First-principles data

Crystal  Case  Method  Remark  Overall energy barrier including desorption (largest rise from any state to a later one) [eV]
anatase TiO2(001) with a terminal hydroxyl coverage of 4.7 OH/nm²  reaction O-H* + Sn(NMe2)4 → O-Sn(NMe2)3* + HNMe2 (first ligand exchange), 1.28 nm² cell  RPBE//r²SCAN+rVV10  r2SCAN+rVV10 missed its lab check on barriers; a barrierless path may exist; a higher saddle may lie on the way; other bonds change too; the saddle covers only a later part of the step  0.19